S2Se2SiSr2 in P2_1/m by r2SCAN+rVV10 -> b-axis hole mass mh,b 0.22 m0, m* of holes at 7° from the a-axis 7.0 m0, m* of holes at 7° from the normal to (001) 21 m0
Ge3O4 in P4_2/mbc by r²SCAN -> valence-band hole effective mass within the ab plane 2.6 m0, c-axis hole effective mass 1.6 m0
K2Cu5(OH)4Cl8·2H2O in Pc by r²SCAN -> c-axis hole effective mass 4.7 m0, b-axis hole mass mh,b 7.2 m0
Cs4O4Os in I4/m by r²SCAN -> valence-band hole effective mass within the ab plane 30 m0, c-axis hole effective mass 46 m0
AsLi2NaS4 in Pmn2_1 by r²SCAN -> b-axis hole mass mh,b 0.85 m0, mh* along a 1.8 m0, c-axis hole effective mass 3.3 m0
Ga2Se5 in I4/m by r2SCAN+rVV10 -> valence-band hole effective mass within the ab plane 0.52 m0, c-axis hole effective mass 2.9 m0
Nd2O11Te4 in C2/c by r²SCAN -> out-of-plane hole effective mass (⊥ ab) 1.1 m0, b-axis hole mass mh,b 3.0 m0, mh* along a 5.0 m0
CrCsF3 in I4/mcm by r2SCAN+U -> valence-band hole effective mass within the ab plane 6.1 m0, c-axis hole effective mass 40 m0
CsO8PrSe2 in P-3 by r²SCAN -> valence-band hole effective mass within the ab plane 6.1 m0, c-axis hole effective mass 6.4 m0
RbBrCl3 in P1 by r2SCAN+rVV10 -> hole effective mass at 5 degrees from the direction perpendicular to the bc plane 1.3 m0, mh* (4° from b) 15 m0
FInO in Pbcm by r²SCAN -> b-axis hole mass mh,b 0.66 m0, c-axis hole effective mass 2.6 m0
NpO(PO4) in Pnma by r²SCAN -> b-axis hole mass mh,b 6.0 m0, c-axis hole effective mass 39 m0
CsS4TlW in P2_1/m by r2SCAN+rVV10 -> mh* along a 0.77 m0, b-axis hole mass mh,b 1.1 m0
CaNiUS3 in Cmcm by r²SCAN -> mh* along a 1.7 m0, c-axis hole effective mass 2.3 m0, b-axis hole mass mh,b 2.4 m0
CuPRbS4 in I4/mcm by r2SCAN+rVV10 -> valence-band hole effective mass within the ab plane 3.8 m0, c-axis hole effective mass 1.9 m0
NbVO4 in P21/c by r2SCAN+U -> valence-band hole effective mass at an angle of 7° to c 13 m0, b-axis hole mass mh,b 15 m0, hole effective mass at 7 degrees from the direction perpendicular to the bc plane 22 m0
C30H26F8N4O2 in P-1 by r2SCAN+rVV10 -> hole effective mass at 8° from [011] 5.5 m0, hole effective mass at 7 degrees from the direction perpendicular to the bc plane 16 m0, hole effective mass at 4° from [01−1] 36 m0
AuCl6HgRb2 in C2/m by r2SCAN+rVV10 -> b-axis hole mass mh,b 1.0 m0, c-axis hole effective mass 7.8 m0
C10H10N2O8S2Zn in P-1 by r2SCAN+rVV10 -> mh* (13° from b) 17 m0, m* of holes at 13° from the a-axis 37 m0, m* of holes at 18° from the normal to (001) 42 m0
H6KRb3Tl2 in P-3m1 by r²SCAN -> valence-band hole effective mass within the ab plane 1.5 m0, c-axis hole effective mass 0.38 m0
Ag2Br8KNb in P-1 by r2SCAN+rVV10 -> hole effective mass at 15° from [1−1−1] 1.3 m0, hole effective mass at 5° from [01−1] 3.3 m0, m* of holes at 11° from the a-axis 11 m0
H3KO6Se2 in Pbcn by r2SCAN+rVV10 -> c-axis hole effective mass 3.7 m0, mh* along a 9.8 m0, b-axis hole mass mh,b 12 m0
Ni15O16 in R-3m by r2SCAN+U -> valence-band hole effective mass within the ab plane 1.3 m0, c-axis hole effective mass 1.9 m0
Rb2U3HfO12 in R-3m by r²SCAN -> valence-band hole effective mass within the ab plane 8.1 m0, c-axis hole effective mass 0.95 m0